First-principles data

1. monoclinic HfO2 (P21/c), interstitial O next to interstitial O, charge +2: r2SCAN Bader charge of O (one atom 2.7 Å from the defect's centre) -0.69 e, Bader charge of O (mean over 2 atoms 2.9 Å from the defect's centre, the lower in value of 2 sorts there) -1.33 e, Bader charge of O (one atom 2.9 Å from the defect's centre, the higher in value of 2 sorts there) -0.71 e, Bader charge of O (one atom 3.0 Å from the defect's centre) -1.27 e, Bader charge of Hf (one atom 3.6 Å from the defect's centre) 2.67 e, Bader charge of O (one atom 3.8 Å from the defect's centre) -1.34 e
2. α-quartz SiO2 (P3221), As on Si's site next to C on Si's site, charge +1: r2SCAN Bader charge of O (one atom 0.9 Å from the defect's centre) -1.08 e, Bader charge of O (one atom 2.1 Å from the defect's centre) -1.36 e, Bader charge of O (mean over 2 atoms 2.4 Å from the defect's centre) -1.38 e, Bader charge of O (one atom 2.5 Å from the defect's centre) -1.36 e, Bader charge of O (one atom 3.0 Å from the defect's centre) -1.36 e, Bader charge of Si (one atom 3.2 Å from the defect's centre) 3.23 e
3. hydroxylated α-Al2O3(0001), with 15.3 bridging OH per nm², surface O atom (bonded to H and 2 Al, and to Ge of the adsorbate; donating 2 H bonds to O; 0.1 Å above the adsorbate-free surface's top heavy atom) beside intact adsorbed GeCl2, coverage 0.73 per nm²: r²SCAN on r²SCAN+rVV10 geometries Bader charge of O (ground state) -1.46 e, Bader charge of O (with the core hole, counting its charge) -0.93 e
4. monoclinic ZrO2 (P21/c, no. 14), carbon dopant on an oxygen site adjacent to an interstitial hydrogen atom, charge +1, on the O site with 3 Zr at 2.05 to 2.16 Å, atom: O with 1 C at 1.50 Å and 3 Zr at 2.18 to 2.23 Å, 1.5 Å from the defect: r2SCAN Bader charge of O (ground state) -1.20 e, change in the Bader charge of O (from the perfect crystal) 0.10 e